Simulation summary

With DFT (r2SCAN), we obtain for an O atom (bonded to 3 Ga; 3.81 Å from the defect) at interstitial H (charge -1; as a hydroxyl; nearest metals Ga at 2.4 Å, Ga at 2.5 Å, Ga at 2.5 Å, Ga at 2.7 Å and Ga at 2.8 Å) in amorphous In-Ga oxide (In:Ga = 1:5) (remark: not checked against measurements; a learned potential made the glass; metals trap two of the electrons, and in HSE06 such forms are almost never as stable as charge +1; without the cell's charged background, about 0.2 eV higher per unit of positive charge; with the core hole its sign may differ) an O 1s binding energy shift in the initial-state approximation, relative to the O mean in the pristine film of 0.03 eV and an initial-state O 1s core-level binding energy shift relative to the same atom in the defect-free structure of 0.03 eV.
Calculations on a nonpolar o-phase (Pbcn) Hf$_{0.5}$Zr$_{0.5}$O$_2$ (010) film with 6 layers of metal ions and vacuum on both sides (hkl relative to a 4.9 Å × 5.7 Å × 5.2 Å cell, alternating Hf and Zr cation planes, each surface covered with 1 H$_2$O per 26 Å² cell) with PBEsol on r2SCAN+rVV10 geometries (remark: not checked against measurements; it may have no barrier to the lower form; sensitive to the arrangement of H; only metastable) yield a magnitude of the vacuum potential step across the slab of 0.50 eV.
With HSE06 on r2SCAN geometries, we obtain for an O atom (bonded to 4 In at 2.13 to 2.29 Å) in am-In$_2$O$_3$ (pristine structure from quench run 6) (remark: such values missed their lab check; a learned potential made the glass) a ¹⁷O quadrupole coupling constant (C_Q) of -1.13 MHz.
Calculations on the aqueous cleavage of the Si-Si bond of Si(NH2)3-SiH3 (a cluster model of silicon-rich nitride) by water (extra explicit H2O: 3, medium: pure water, mechanism: associative) with ωB97M-V/SMD//B3LYP-D4 (remark: this method missed its lab check) yield a free energy of the pre-reaction complex with respect to the isolated reactants at 25 °C of 14.6 kJ/mol, an activation free energy ΔG‡ from the isolated reactants to TS1 at 25 °C (H transfer with formation of the Si-O bond) of 73.0 kJ/mol, a G(first intermediate, adduct) − G(separated reactants) at 25 °C of -5.6 kJ/mol, a Gibbs free energy of TS2 (Si–Si bond cleavage) relative to the separated reactants at 25 °C of 40.7 kJ/mol, a G$_{rel}$ of intermediate 2 after bond scission and attachment of a new group to the center (25 °C, reference: separated reactants) of 17.6 kJ/mol and a ΔG(TS3, H transfer) vs. separated reactants at 25 °C of 27.1 kJ/mol.
With HSE06 ΔSCF on r2SCAN geometries, we obtain for Zr on Y's site next to interstitial H in cubic Y2O3 (space group Ia-3) (charge 0, on the Y site with 6 O at 2.28 Å, atom: O with 1 Zr at 2.15 Å and 3 Y at 2.30 to 2.39 Å, 2.1 Å from the defect) (remark: such values missed their lab check) an E$_B$(O 1s) − E$_B$(O 1s, perfect crystal) of 0.34 eV.
Calculations on the etch step *AlCl2 + HCl(g) → *AlCl2-Cl + H (on 1 Cl) (HCl splitting its H-Cl bond; once the site has reacted with 2 HCl) on pristine (1$\bar{1}$02) facet of α-Al$_2$O$_3$ (A$_{cell}$ = 1.22 nm²) with RPBE//r2SCAN+rVV10 (remark: not checked against measurements) yield a reactant adsorption energy (negative if bound) of -0.19 eV.
With HSE06 on r2SCAN geometries, we obtain for an O atom (bonded to 1 Ga and 3 Zn at 1.89 to 2.33 Å) in amorphous gallium-zinc oxide (2:1 Ga:Zn) (pristine structure from quench run 7) (remark: such values missed their lab check; a learned potential made the glass) a ¹⁷O quadrupole coupling constant (C_Q) of 3.79 MHz.
Calculations on the reaction O-AlH2(NMe3)* + H2O → O-AlH(OH)(NMe3)* + H2 (co-reactant's ligand exchange; following O-H* + AlH3(NMe3) → O-AlH2(NMe3)* + H2; the grafted Al is bonded to one O of the surface) on SiO$_2$(101) (α-cristobalite, 4.9 single silanols/nm²) (A$_{cell}$ = 1.63 nm²) with HSE06-D3(BJ)//r2SCAN+rVV10 yield a calculated band gap of the thin slab before the reaction step (surface states included) of 6.48 eV, a position of the slab's highest filled level on the vacuum scale prior to the reaction step of -7.30 eV, a vacuum-aligned lowest empty level of the slab before the surface reaction of -0.82 eV, a calculated thin-slab band gap including surface states at the transition state of 5.60 eV, a calculated gap between the highest occupied and lowest unoccupied levels of the reacted thin slab (surface states included, any gaseous product removed) of 7.05 eV and an E$_{HOMO}$ (slab, vs. vacuum, after reaction, any gas product removed) of -7.87 eV.
With HISS, we obtain for an O vacancy near the interface of amorphous HfO2 on amorphous SiO2 (0.3 Å into the amorphous SiO2 from interface 2, total charge +1, reaction: H in the O vacancy → the vacancy + H on a nearby anion) (remark: one path at one site in one model; not checked against measurements) an energy barrier from the initial state to the transition state of 2.57 eV, an E$_{TS}$ − E$_{FS}$ of 0.10 eV and a ΔE = E$_{final}$ − E$_{initial}$ of 2.47 eV.
Calculations on a C dopant on a B site next to a missing B atom (C$_\text{B}$–V$_\text{B}$) in zinc-blende BN (charge +1, spin 3/2, about Cs symmetry, nucleus: C with 4 N at 1.45 to 1.52 Å, part of the defect, 4.08 Å from the atom with the most spin) with hybrid DFT (HSE06) yield a ¹³C hyperfine tensor eigenvalue with the smallest absolute value of -4.09 MHz, an intermediate-magnitude principal value of the ¹³C hyperfine tensor of -5.95 MHz, a largest-magnitude principal component of the carbon-13 HFC tensor of -5.95 MHz and a core contribution to A$_{iso}$(¹³C) of 0.59 MHz.
With DD-PBE0 on HSE06 geometries, we obtain for a Be dopant on an Al site next to a Mg dopant on an Al site (Be$_\text{Al}$–Mg$_\text{Al}$) in AlN (charge -1, spin 1/2, about Cs symmetry, nucleus: N with 4 Al at 1.88 to 1.90 Å, 2.92 Å from the atom with the most spin, mean of 2 alike) an isotropic hyperfine parameter A$_{iso}$ of ¹⁴N of 1.52 MHz, a ¹⁴N anisotropic hyperfine constant b (A∥ = a + 2b) of 1.82 MHz and a net spin within the atom's Voronoi cell of 0.030 electrons.
Calculations on inward diffusion of S at the Sc-terminated ScSi(010) surface (axes c < a < b, 1.7 S atoms/nm², from its most stable site on the surface to that up to 2.15 Å deep) with rev-vdW-DF2 + harmonic transition-state theory (remark: not checked against measurements; run without spin, though it may be magnetic; a whole plane shifted sideways, so it may depend on the slab's size; a lower route may have been missed; the saddle leads to a state with a displaced host atom) yield a base-10 logarithm of the rate constant in s⁻¹ at 200 °C of -28.7, a base-10 logarithm of the rate constant in s⁻¹ at 300 °C of -21.6 and a base-10 logarithm of the rate constant in s⁻¹ at 400 °C of -16.6.
Calculations on the reaction Al(CH3CH(CH2)CH3)2* → Al(CH3CH(CH2)CH3)* + CH3CH(CH2)CH3* on Al-terminated D023-ZrAl3(110) with r2SCAN+rVV10//rev-vdW-DF2 (remark: this method puts whole depositions too far uphill) yield a Δ$_r$E for separately adsorbed species of -0.03 eV.
With HSE06-D3(BJ)//r2SCAN+rVV10, we obtain for the etch step (*Ge)GeCl3 + *Si-Cl → *Ge-*Si + GeCl4(g), where the two that stay were already bonded before the step (GeCl4 leaving, with a neighbour's Cl; once the site has reacted with 2 HCl) on Si0.5Ge0.5(100)-(2×1), with one Cl on each dimer atom (at the Ge that starts bonded to Cl at 2.15, Cl at 2.15, Cl at 2.16 and Ge at 2.49 Å, whose 2.49 Å bond breaks, 1.22 nm² cell) (remark: includes the strain of a crowded layer; its k-points omit Γ, so the gap may be too wide; may include the relief of strain in an etched pit; one random arrangement of the alloy) a calculated electronic band gap of the thin slab model at the end of the step, including surface states, with any evolved gas removed of 1.28 eV, a highest occupied eigenvalue of the reacted slab, referenced to the vacuum level, with no gas-phase products present of -6.16 eV and a lowest unoccupied energy level of the slab relative to vacuum after the reaction step and removal of any gaseous product of -4.89 eV.
With LC-ωPBE-D3(BJ)/SMD//B3LYP-D4, we obtain for the aqueous cleavage of the Hf-N bond of Hf(OH)3-NHHf(OH)3 (a cluster model of the oxidised surface of a nitride of Hf) by water (3 further explicit waters, in pure water, hydrolysis) (remark: this method missed its lab check; the metal has fewer neighbors than in many solids, so may react far more easily than its film; the metal may hold too few waters; ωB97M-V's barriers on metals are below measured ones; forms with a further bridge, which can be much lower, were left out) an effective activation Gibbs energy at 25 °C (maximum rise above the lowest preceding minimum, reactants included) of 71.9 kJ/mol and a log10 of the per-bond transition state theory rate in s⁻¹ at 25 °C in pure H2O of 0.2.
Calculations on Rh on Al's site in GaAlSb2 (space group P-4m2) (an ordered alloy) with hybrid DFT (HSE06) (remark: spin-orbit coupling matters here, and is left out; less sure for a partly filled d or f shell; a charge may not be stable) yield an E(1−/2−) - E$_{VBM}$ of 0.97 eV and an E$_{CBM}$ - E(1−/2−) of 0.13 eV.
With transition-state theory on r2SCAN+rVV10, we obtain for a single Mo adatom on Al(111) with Mn in a quarter of its top layer (remark: not checked against measurements; the adatom is metastable, as it's lower once it enters or rearranges the surface; the adatom is partly embedded, or the surface buckles under it; the added element's arrangement is assumed; the prefactor is assumed, and may be tenfold off) an adatom-surface atom exchange rate per path at 25 °C of 1.4e+06 s⁻¹, an adatom-surface atom exchange rate per path at 100 °C of 3.8e+07 s⁻¹, an adatom-surface atom exchange rate per path at 250 °C of 1.8e+09 s⁻¹ and an adatom-surface atom exchange rate per path at 400 °C of 1.6e+10 s⁻¹.
Calculations on interstitial O near the interface of amorphous HfO2 on monolayer MoS2 (0.2 Å into the monolayer MoS2 from interface 2, bonded to 1 Hf + 1 S at charge 0, bonded to 1 H + 2 Hf at charge -2) with HSE06+D3(BJ) (remark: one site in one model; this method missed its lab check) yield a 95Mo isotropic hyperfine interaction at the main spin-bearing atom, charge state -1 of 17.0 MHz.
Calculations on an In atom (neighbours O at 2.09, 2.12, 2.13, 2.18 and 2.21 Å; nearest metal Ga at 3.02 Å) in amorphous indium-gallium oxide (2:1 In:Ga) (pristine structure from quench run 7) with LAK ΔSCF on r2SCAN geometries (remark: not checked against measurements; a learned potential made the glass) yield an indium 3d core-level binding energy minus its mean value in the film without defects of 0.14 eV.
With PBE0-D3(BJ)/SMD//B3LYP-D4, we obtain for the aqueous-phase attack of the OH⁻ ion that cleaves the Si–N bond of SiF$_3$-NHSiH$_3$ (a cluster representing silicon nitride) (associative attack at 1 molar etchant, with 2 more water molecules included explicitly) (remark: this method missed its lab check; the change with temperature is unreliable; ωB97M-V's Si-N barriers are far below those from measured etch rates) a common logarithm of the transition-state theory (TST) rate per bond per second in 1 molar etchant at 80 °C of 5.1.
With LAK on r2SCAN geometries, we obtain for an In atom (bonded to 6 O; 3.63 Å from the defect) at an O vacancy holding one H (charge +1; as H on metal; the missing O was bonded to 3 Ga; nearest metals Ga at 1.8 Å, Ga at 1.8 Å, Ga at 3.3 Å, Ga at 3.4 Å and Ga at 3.4 Å) in amorphous In-Ga-Zn oxide (In:Ga:Zn = 1:3:2) (remark: such values missed their lab check, which had only other elements; a learned potential made the glass) a ¹¹⁵In quadrupole coupling C_Q (eQV_zz/h) of -255 MHz.
With ωB97M-V//ωB97X-D3(BJ), we obtain for gaseous W((CH3)3CN)2(CH3NCH2)(N(CH3)2) a lowest-energy spin multiplicity of 2.
With optB88-vdW//rev-vdW-DF2, we obtain for the reaction RuH2(PF3)4* + H* → RuH(PF3)4* + H2* on Al-terminated RuAl(100) precovered with 13.6 H per nm² (1.61 nm² cell) (remark: the same calculation in rev-vdW-DF2 missed its lab check on clean surfaces' barriers; an adsorbed state may be short-lived; it may split as it lands) a ΔE‡ from the separately adsorbed reactants of 0.32 eV.
With RPBE, we obtain for WC (space group P$\bar{6}$m2, no. 187) (WC-type, [2$\bar{1}$$\bar{1}$0] tension under a constant hydrostatic pressure of 8 GPa, other stress components relaxed, stress and strain relative to the hydrostatic state) a true stress in tension at 15% strain of 57.4 GPa, a true stress in tension at 17.5% strain of 61.5 GPa, a true stress in tension at 20% strain of 64.3 GPa, a true stress in tension at 22.5% strain of 65.3 GPa and a true stress in tension at 25% strain of 64.9 GPa.
Calculations on Pca2₁ Hf$_{0.75}$Zr$_{0.25}$O$_2$ with 6.25% Ba on cation sites, compensated by vacancies on 3.12% of O sites (stress-free, one Hf$_{23}$Zr$_7$Ba$_2$O$_{62}$ SQS, most favourable unconstrained ferroelectric reversal path identified in a cell of 32 f.u.) with DFT-PBEsol (remark: not checked against measurements) yield a transition-state energy for polarization switching, relative to the initial polar state of 24.2 meV per formula unit.
With r2SCAN+rVV10, we obtain for the reaction Si-Si + NH3 → Si-NH2 + H-Si of one molecule with one Si-Si bond in amorphous SiO_x (x = 1.75) in a supercell of composition Si$_{40}$O$_{70}$ (one typical site, d(Si–Si) = 2.31 Å, attacked Si bound to 3 O + 1 Si, leaving Si to 3 O + 1 Si, ∠(attacked–leaving–neighbor) = 104°, 112°, 113°) (remark: not checked against measurements; the glass is a bond-switching model; other bonds change too) a pre-reaction complex (PRC) formation energy from the free gas molecule and the empty glass host of 0.40 eV.
Calculations on a normal Si-N bond close to the Si(001)/Si$_3$N$_4$ interface (1.8 Å into the amorphous Si3N4 from interface 1, total charge 0, reaction: among the atoms of Si-N + H2, a step that breaks H-H and forms Si-H, Si-H and N-H) with RPBE (remark: one path at one site in one model; a more direct path may be much lower; not checked against measurements) yield a transition-state energy relative to the isolated neutral site and gas-phase H$_2$ of 2.07 eV.
With r2SCAN-D4//ωB97X-D3(BJ), we obtain for the gas-phase ion-pair formation e⁻ + Sc(iPr)Cl2 → ScCl2⁻ + iPr⁺ + e⁻ (remark: not checked against measurements) a thermochemical threshold E$_{th}$(0 K) of 8.61 eV.
Calculations on Si on Hf's site next to Y on Hf's site in HfO2 (space group Pca21) (charge 0, spin 1/2, about C1 symmetry) with PBEsol on HSE06 geometries (remark: a lower, rearranged state exists; the electron may be partly the host's own) yield a spin population summed over all Hf atoms of -0.02 electrons, a spin population summed over all O atoms of 1.02 electrons, a spin population summed over all Si atoms of 0.00 electrons and a spin population summed over all Y atoms of 0.00 electrons.
Calculations on interstitial O (1.8 Å into the amorphous Ta2O5 from the electrode's outer plane; nearest its centre are O at 0.0 Å, Ti at 1.8 Å and Ti at 1.8 Å) in a stack of TiN(001)–amorphous Ta$_2$O$_5$–TiN(001) junction with O added at an areal density of 5.2 nm⁻² with PBEsol on r2SCAN geometries (remark: atoms' shifts narrowly missed their lab check; one small model of the interface; includes a wider rearrangement of the stack; atoms move off their sites) yield a defect-induced initial-state N 1s binding-energy shift averaged over 2 atoms 3.1 Å from the defect center of -0.07 eV, an initial-state O 1s BE shift due to the defect for the atom with the lower of 2 distinct values 3.1 Å from its center of -0.05 eV, a defect-induced initial-state O 1s binding-energy shift for one atom 3.1 Å from the defect center (higher-valued of 2 site types at that distance) of 0.01 eV, a Ti 2p ΔBE due to the defect (initial state, single atom, r = 3.4 Å from the defect centre) of 0.01 eV, an O 1s ΔBE due to the defect (initial state, single atom, r = 3.5 Å from the defect centre) of 0.01 eV and a Ta 4f ΔBE due to the defect (initial state, single atom, r = 3.5 Å from the defect centre) of -0.03 eV.
With r2SCAN+rVV10, we obtain for a free-standing (101) film of 6 cation layers cut from tetragonal (P42/nmc) ZrO2 (indexed on a 3.6 × 3.6 × 5.2 Å cell, with 2 H2O taken up on each face, doped with 1 Sr for Zr and 1 O vacancy per 45 Å² cell, dopants in the outermost cation layer) (remark: not checked against measurements) an energy to dissolve NaCl-structure SrO in the host and precipitate monoclinic ZrO$_2$ of -1.420 eV per Sr.
Calculations on the reaction Ti(tfac)3* + Htfac(g) → Ti(tfac)4* + H* (on O) (tfac = trifluoroacetylacetonate) at a top Ti atom (originally bonded to 5 O) on bare rutile TiO2(110) (1.15 nm² cell) with RPBE//r2SCAN+rVV10 (remark: not checked against measurements; a state may be metastable; crowded by its periodic images; sensitive to the slab's thickness) yield a ΔE$_{uptake}$ of the ligand of 0.76 eV.